Calculated properties

According to GGA-PBEsol, a neutral U vacancy in Cs2UO2Cl4 (C2/m) (36-atom cell) has a mean outward NN displacement Δr around the defect of -1.522 Å and a maximum host-atom displacement Δr_max of 1.617 Å.
According to GGA-PBEsol, LaMg4Ba3 (P4/mmm, #123) has a density of states N(E) averaged over approximately EF ± 0.2 eV of 0.902 states/eV per atom, an arithmetic mean of the Voigt and Reuss shear moduli of 13.45 GPa, a modulus of elasticity (Hill average) of 33.36 GPa, a C11 of 29.92 GPa, a C12 of 16.68 GPa and a C13 of 17.38 GPa.
According to HSE, a (1 1 0)-oriented surface of Zn5La4Ca (P4/mmm, #123) (film thickness 5.2 Å) has a calculated energy gap of 0.0 eV.
At the HSE level, Bi5Sn2Sr4 (P-1, #2) shows a density of states N(E) averaged over approximately EF ± 0.4 eV of 0.393 states/eV per atom.
At the HSE level, Pd substituting for Al in A15 Mo3Al (Pm-3n) (1 in 8) shows a substitutional energy of 1.6 eV.
According to r²SCAN, a P-for-Si substitution in a sheet of silicon carbide (doped with 2.78% phosphorus) has a calculated widest band gap in the vicinity of the Fermi level of 1.982 eV and a calculated HOMO-LUMO gap of 0.638 eV.
According to r²SCAN, a Cd-for-Al substitution (site 2 of 3) in Al3Ga5AsSb7 (Pmm2, #25) (1 in every 6 substituted) has a lattice parameter a of 4.325 Å, a unit-cell parameter b of 8.699 Å, a unit cell dimension c of 12.11 Å, an average nearest-neighbor distance at the 4-coordinate dopant site of 2.741 Å and a change in cell volume per atom of 0.763 %.
At the GGA-PBEsol level, a (10-11)-oriented surface of Ga3Ag3Mg (R-3, #148) (film thickness 12.2 Å) shows a density of states N(E) averaged over approximately EF ± 0.2 eV of 0.349 states/eV per atom.